Simulation summary

Formula & Space group & System & Theory & Distance from the Be atom to its nearest neighbour, As (charge -1) [Å] & Displacement of the Be atom from the lattice site (charge -1) [Å] \\
\hline
ordered Ga₀.₈₇₅Al₀.₁₂₅As & F4̄3m & beryllium on the gallium site, ordered alloy, Wyckoff position 4a, coordinated by 4 As at an average distance of 2.46 Å & hybrid DFT (HSE06) & 2.28 & 0.03 \\